crystal	space group	system	functional	remark	result
aqueous cleavage of the Si-N bond of Si(OH)2-NH in the ring Si(OH)2NH(SiH2NH)3 (a cluster model of silicon nitride) by HF with H3O⁺	-	3 additional explicit water molecules, 1 M preassociated etchant, associative pathway	r²SCAN-D4/SMD//B3LYP-D4	this method missed its lab check; ωB97M-V's Si-N barriers are far below those from measured etch rates	activation free energy at 25 °C (largest rise from the reactants or any earlier minimum) 25.8 kJ mol⁻¹; decadic logarithm of the Eyring–Polanyi rate per bond in s⁻¹ at 25 °C with the pre-formed etchant complex at 1 mol dm⁻³ 8.3
reaction IrF6(g) + (CH3)2NNH2(g) → Ir(s) + 2 HCN(g) + 6 HF(g)	-	-	ωB97M(2) with measured sublimation enthalpies	the same calculation in ωB97M-V missed its lab check	298 K reaction enthalpy -5.04 eV
amorphous InGaZnO4 of low density (4.75 g/cm³)	-	O atom (of a hydroxyl; neighbours Zn at 2.05 Å (which has 5 O), In at 2.21 Å (5 O), In at 2.37 Å (6 O); H at 0.981 Å; 0.98 Å from the defect) at interstitial H (charge +1; as a hydroxyl; nearest metals In at 2.6 Å, In at 2.6 Å, Zn at 2.8 Å, In at 2.8 Å and Zn at 3.0 Å), 1 eV broadening, energy scale calibrated to ZnO's measured peak	r²SCAN with half a core hole	not checked against measurements; a learned potential made the glass	peak absorption cross section at the oxygen K edge (1st peak out of 3) 0.90 Mb; peak absorption cross section at the oxygen K edge (2nd peak out of 3) 1.25 Mb; σ_peak (O K-edge XAS, peak 3 of 3) 0.43 Mb
abstraction SiH3N(CH3)2(g) + OH(g) → SiH2N(CH3)2(g) + H2O(g)	-	-	ωB97M-V//ωB97X-D3(BJ)	-	quantum tunnelling correction factor at 100 °C from the Eckart model for the highest transition state 1; quantum tunnelling correction factor at 200 °C from the Eckart model for the highest transition state 1; quantum tunnelling correction factor at 300 °C from the Eckart model for the highest transition state 1; quantum tunnelling correction factor at 400 °C from the Eckart model for the highest transition state 1
O-deficient site (V_O) with added N close to the a-HfO2/a-In2O3 interface	-	at a depth of 0.0 Å in amorphous HfO2 from interface 1	HSE06	one site in one model; this method missed its lab check	isotropic 14N hyperfine parameter at the most spin-polarized atom in charge state +2 24.0 MHz
surface reaction Al(CH3)(ads) + H(ads) → Al(ads) + CH4(ads) on Al-terminated Al3Ti(110)	-	-	rev-vdW-DF2	a lower path, on which other bonds change too, may exist	TS Al···C distance (bond cleavage) 2.18 angstrom; C-H bond length in the transition state (forming bond) 1.44 angstrom; ν_imag of the transition state (magnitude, slab frozen) 1358 cm-1; Q_ads^TS (Bader, net) -0.19 e; zero-point energy correction to the forward activation energy -0.03 eV
dissociation of adsorbed MoO2 into adsorbed MoO and O on Si-precovered Mo(321) (16.2 Si atoms per nm²)	-	A = 1.11 nm²	optB88-vdW//rev-vdW-DF2	this method puts whole depositions too far uphill; the surface itself rearranges	ΔE_r (each adsorbed species calculated separately) -0.07 eV
H_i defect in amorphous In-Ga-Zn oxide, cation ratio In:Ga:Zn = 4:1:1	-	charge state 0, H bonded to Zn (1.70 Å), closest O 2.25 Å away from H	r2SCAN	a learned potential made the glass	H Bader charge -0.15 e
a-In–Ga–Zn–O with cation ratio In:Ga:Zn = 1:1:2	-	O atom (neighbours Ga at 1.83 Å (which has 4 O), Zn at 1.89 Å (4 O), Zn at 1.95 Å (4 O)), defect-free, melt-quenched sample 1, broadened by 1 eV, energy scale aligned to the experimental peak of ZnO	r²SCAN with a full core hole	not checked against measurements; a learned potential made the glass	peak absorption cross section at the oxygen K edge (1st peak out of 4) 1.02 Mb; peak absorption cross section at the oxygen K edge (2nd peak out of 4) 1.07 Mb; σ_peak (O K-edge XAS, peak 3 of 4) 0.47 Mb; O K-edge absorption cross section at the 4th of 4 peaks 0.38 Mb
monoclinic ZrO2	P21/c	As substitutional on Zr, defects of charge -1 at 1×10²⁰ cm⁻³, no scattering by free electrons or holes, mean over crystal directions	PBEsol (partly with r²SCAN force constants) + T-matrix and Boltzmann transport	the same calculation in r2SCAN missed its lab check on dopants that give free carriers; the defect's scattering is probably a little low; the host's anharmonic force constants fit less well than usual	relative reduction in κ_ph (300 K) 8.4 %; excess thermal resistivity at 300 K 8.6 m K/kW
hydrogenated amorphous silicon (a-Si:H) containing 10% hydrogen (H12Si108 supercell)	-	one CO2 molecule, static, min.-energy site, 1 cell, d(center–nearest atom) = 2.11 Å in pristine glass, min. contact d(O···H) = 2.26 Å	r²SCAN+rVV10	a learned potential made the glass; for the intact gas, which may also react with the glass	7th highest harmonic normal-mode frequency of the gas species with the glass network fixed 150 cm-1; 8th highest harmonic normal-mode frequency of the gas species with the glass network fixed 90 cm-1; 9th highest harmonic normal-mode frequency of the gas species with the glass network fixed 80 cm-1
Al(EtCp)Cl adsorbed on Al/Ni-terminated NiAl(110)	-	-	rev-vdW-DF2	-	closest Al(ads)–Ni(surf) contact 2.44 angstrom; shortest adsorbate-surface Al-Al bond length 2.83 angstrom; closest Cl(ads)–Al(surf) contact 2.51 angstrom; r_max(C–C), adsorbate-internal bonds 1.53 angstrom; maximum Al-C bond length within the adsorbate 2.17 angstrom; aluminum–chlorine bond length in the adsorbate 2.31 angstrom